Calculated properties

When the (100) surface of Ge [P43212] (5.9 Å film, hydrogen-capped) is calculated with LAK (remark: doubtful: it includes the strain energy of another functional's geometry), the γ (relative to bulk and molecular H2) is 0.212 J m⁻².
We ran SevenNet-l3i5 (machine-learned potential) on the (10-10) facet of SiSn [P-3m1] (H-terminated 11.0 Å slab) and found that its γ (relative to bulk and molecular H2) is 0.459 J m⁻².
We ran PET-MAD-S 1.6 (machine-learned potential) on the (10-11) facet of hexagonal diamond Si [P6_3/mmc] (H-terminated 10.3 Å slab) and found that its γ (relative to bulk and molecular H2) is 0.387 J m⁻².
When the (001) surface of SnGe2 [I41/amd] (9.0 Å film, hydrogen-capped) is calculated with MACE-MPA-0 (machine-learned potential), the γ (relative to bulk and molecular H2) is 0.404 J m⁻².
When the (110) facet of SnSi2Ge3 [C2/m] (H-terminated 7.9 Å slab) is calculated with GGA-PBEsol, the γ (relative to bulk and molecular H2) is 0.249 J m⁻².
We ran SOGGA on the (001) facet of SnGe [P2_1] (H-terminated 15.1 Å slab) (remark: doubtful: it includes the strain energy of another functional's geometry) and found that its γ (relative to bulk and molecular H2) is 0.733 J m⁻².
We ran GGA-PBEsol on the (100) facet of SnGe3 [C2] (H-terminated 4.2 Å slab) and found that its γ (relative to bulk and molecular H2) is 0.347 J m⁻².
When the (100) facet of Sn2GeSi [Ama2] (H-terminated 8.5 Å slab) is calculated with PET-OMat-S (machine-learned potential), the γ (relative to bulk and molecular H2) is 0.134 J m⁻².
When the (010) surface of GeSi5 [P21/m] (7.7 Å film, hydrogen-capped) is calculated with r2SCAN+rVV10, the γ (relative to bulk and molecular H2) is 0.273 J m⁻².
We ran r²SCAN on the (001) facet of Ge3Si [P2_1/m] (H-terminated 13.0 Å slab) and found that its γ (relative to bulk and molecular H2) is 0.296 J m⁻².
When the (010) facet of Ge5Si [P2_1/m] (H-terminated 8.0 Å slab) is calculated with optB88-vdW (remark: doubtful: it includes the strain energy of another functional's geometry), the γ (relative to bulk and molecular H2) is 0.428 J m⁻².